Pt4RhV3 (Amm2, #38) by BEEF-vdW (remark: doubtful: it includes the strain energy of another functional's geometry) -> mixing energy relative to V3Rh5 and V3Pt5 in the Amm2 structure -31.12 meV per atom